{"compound": "CuMg14VO16", "space_group": "Pmmm, orthorhombic", "method": "r2SCAN+U", "mean Bader basin volume (Cu) [Å³]": 9.6, "mean Bader basin volume (Mg) [Å³]": 4.5, "mean Bader basin volume (V) [Å³]": 8.4, "mean Bader basin volume (O) [Å³]": 13.7}
{"compound": "SrMg6Zn6", "space_group": "Immm, orthorhombic", "method": "DFT-r2SCAN", "mean Bader basin volume (Sr) [Å³]": 20.1, "mean Bader basin volume (Mg) [Å³]": 8.6, "mean Bader basin volume (Zn) [Å³]": 28.4}
{"compound": "C9H7Cl2NO", "space_group": "P-1, triclinic", "method": "r2SCAN+rVV10", "mean Bader basin volume (C) [Å³]": 9.6, "mean Bader basin volume (H) [Å³]": 4.8, "mean Bader basin volume (O) [Å³]": 15.1, "mean Bader basin volume (N) [Å³]": 12.7, "mean Bader basin volume (Cl) [Å³]": 31.8}
{"compound": "Ca(N3)2", "space_group": "Fddd, orthorhombic", "method": "DFT-r2SCAN", "mean Bader basin volume (Ca) [Å³]": 12.4, "mean Bader basin volume (N) [Å³]": 13.3}
{"compound": "Pb2Ac2O7", "space_group": "Fd-3m", "method": "DFT-r2SCAN", "mean Bader basin volume (Pb) [Å³]": 14.6, "mean Bader basin volume (Ac) [Å³]": 21.5, "mean Bader basin volume (O) [Å³]": 14.9}
{"compound": "Pd8Cu3", "space_group": "C2/m, monoclinic", "method": "DFT-r2SCAN", "mean Bader basin volume (Pd) [Å³]": 15.2, "mean Bader basin volume (Cu) [Å³]": 11.2}
{"compound": "Ti2Ta3Ge3", "space_group": "P63/mcm, hexagonal", "method": "DFT-r2SCAN", "mean Bader basin volume (Ti) [Å³]": 10.2, "mean Bader basin volume (Ta) [Å³]": 16.8, "mean Bader basin volume (Ge) [Å³]": 19.2}
{"compound": "Sc2NiRh5B2", "space_group": "P4/mbm, tetragonal", "method": "DFT-r2SCAN", "mean Bader basin volume (Sc) [Å³]": 9.7, "mean Bader basin volume (Ni) [Å³]": 11.6, "mean Bader basin volume (Rh) [Å³]": 16.7, "mean Bader basin volume (B) [Å³]": 7.4}